Computed values

r2SCANh gives Nb<sub>2</sub>O<sub>4</sub>F [P2<sub>1</sub>/c] a net magnetic moment of 0.00 μB per atom.